First-principles data

Task: estimate the r2SCAN result for the (11-20) surface of rhombohedral LiInO2 (lithium indium oxide) in R-3m (film thickness 6.4 Å).
Answer: ionization potential (IP) 5.77 eV

Q: What does PBEsol give for monoclinic W3MoGeSi7 in Pm?
A: The near-Fermi-level density of states (DOS, window half-width ≈ 0.4 eV) is 0.138 states/eV per atom.

When bulk HfSe2 (phase not stated) is measured, the band gap is 1.13 eV (indirect, bulk).
Task: estimate the r2SCAN result for the (001) surface of monoclinic HfSe2 (hafnium diselenide) in P2_1/c (film thickness 9.7 Å).
Answer: calculated Eg 1.25 eV

Task: estimate the GFN1-xTB (tight binding) result for monoclinic Al2InGa3As6 in Cm.
Answer: atomic volume 23.3 Å³ per atom

Task: estimate the PBEsol result for half-Heusler TaFeSb.
Answer: me* 0.34 m₀

Q: What does PBE+D3(BJ) give for monoclinic Cd2Al4Se3S5 in Cm (remark: doubtful)?
A: The directional harmonic mean hole mass ⟨1/mh*⟩⁻¹ is 0.600 m₀.

Task: estimate the PBEsol result for a (11-20)-cut slab of ScAlN2 (parent-cubic {110} orientation, thickness of about 8 Å, with replacement of the outermost aluminum by indium).
Answer: ionization potential (IP) 3.68 eV

Task: estimate the PBEsol result for a Pb substitutional on Mg (Pb_Mg) (site 2 of 3) in triclinic MgSi in P-1 (1 out of 18).
Answer: unit-cell edge length a 4.337 Å, b lattice parameter 6.352 Å, c-axis lattice parameter 8.902 Å, mean distance between the dopant and its 6 nearest neighbours 3.001 Å and change in cell volume per atom 2.022 %

Q: What does PBE give for orthorhombic SnSi2Ge3 in Imm2 (remark: doubtful: the gap is so narrow that the bands may be inverted)?
A: The me* is 0.26 m₀.

Task: estimate the PBE result for the (110) surface of tetragonal NbP (niobium phosphide) in I4_1md (film thickness 5.9 Å).
Answer: vacuum work function 3.95 eV

Q: What does PET-MAD-S 1.6 (machine-learned potential) give for the (010) surface of orthorhombic YTlBr4 in Cmmm (film thickness 5.2 Å)?
A: The specific surface energy is 0.05 J m⁻².

Task: estimate the r2SCAN result for a neutral vacancy on the B sublattice (V_B) in dolomite-type BaB2TiO6 in R-3 (supercell of 30 atoms).
Answer: average outward displacement of the defect's nearest neighbors 0.238 Å and largest atomic shift in the host crystal 0.277 Å

Q: What does SevenNet-0 (machine-learned potential) give for trigonal MgCdO2 in P3m1 (remark: doubtful: the cell and its end members may not have kept one structure)?
A: The ΔH_mix relative to CdO (P63mc) and MgO (P63mc) is 38.83 meV/atom.

As measured, Sb (R-3m) has a bulk modulus of 39.8 GPa.
Q: What does PBEsol give for cubic Sb (antimony) in Im-3m?
A: The incompressibility is 69 GPa.

Task: estimate the PBE+D3(BJ) result for the (110) surface of tetragonal RbKBrI in P4/mmm (film thickness 7.1 Å).
Answer: ionization potential (IP) 5.80 eV

Q: What does MACE-MPA-0 (machine-learned potential) give for the (11-20) surface of rhombohedral Ga2O3 (gallium(III) oxide) in R-3 (film thickness 5.1 Å)?
A: The specific surface energy is 0.98 J m⁻².

Task: estimate the rev-vdW-DF2 result for an isolated sheet of rhombohedral InGaSSe in R3m (1 monolayer) (remark: doubtful: it includes the strain energy of another functional's geometry).
Answer: E_f -0.51 eV atom⁻¹

Task: estimate the PBEsol result for monoclinic BaSr2Ca3Hg4 in Pm.
Answer: E_f -0.48 eV atom⁻¹

Q: What does PBE give for a neutral Zr vacancy in ZrTiC2 in R-3m (28-atom cell, from the pure elements)?
A: The ΔEf is 8.55 eV.

Q: What does rev-vdW-DF2 give for monoclinic Be2Br3Cl in Cm?
A: The incompressibility is 12 GPa.

Q: What does PBE give for In substituting for Ge in Mg2TiGeO6 in R3 (1 in 4)?
A: The total spin magnetic moment of the cell is 0.999 μ_B and the highest spin magnetic moment among all atomic sites is 0.104 μ_B.

Q: What does PET-OMAD-S (machine-learned potential) give for the (100) surface of tetragonal Pb2SSe in P4/nmm (film thickness 4.3 Å)?
A: The specific surface energy is 0.26 J m⁻².

Experimentally, FeCoNi (Fm-3m) has a Poisson's ratio of 0.35 (polycrystal).
Q: What does SevenNet-0 (machine-learned potential) give for FeCoNi in I4mm (remark: doubtful: it relaxed to a cell whose proportions differ from the given one's by over 8%)?
A: The elastic constant C44 is 65.47 GPa, the isotropic Poisson ratio (VRH) is 0.200, the isotropic aggregate VP is 3.608 km s⁻¹, the transverse sound velocity vt of the polycrystalline aggregate is 2.209 km s⁻¹ and the elastic Debye temperature θD is 327.5 K.

Task: estimate the PBEsol result for the (001) surface of PtSnSe in P213 (12.7 Å film).
Answer: calculated smallest direct gap 0.514 eV